Crystal & Case & Theory & Remark & Result \\
\hline
N substituting for Ge or Si at the Si0.5Ge0.5/Si(110) heterointerface & 1.19×10¹⁴ per cm² & DFT-r2SCAN & another sort of site lies lower; the alloy is an ordered stand-in & total energy with the impurity replacing Si in the first atomic layer of Si0.5Ge0.5 minus that with it at the main interface site 0.06 eV; relative energy (Ge site in bulk-like Si0.5Ge0.5 vs. main interface site) 0.02 eV; relative energy (Si site in bulk-like Si0.5Ge0.5 vs. main interface site) 0.08 eV \\
S in place of Si at the interface of NiSi(001) on Si(001) & 1.12×10¹⁴ per cm² & DFT-HSE06 & a nearly equal site gives another shift; the contact is strongly strained; an idealized interface; the same calculation in r2SCAN failed its lab check & energy with respect to the main interfacial site when replacing Si in the silicon interior 2.32 eV; energy at the substitutional site in the third Si atomic layer relative to the main interface site 0.37 eV; dopant energy on the Si lattice site in the second Si atomic layer from the interface, relative to the primary interface site 0.00 eV; energy with respect to the main interfacial site when replacing Si in the first atomic layer of silicon 0.10 eV; relative energy (Si site in bulk-like NiSi vs. main interface site) 1.82 eV \\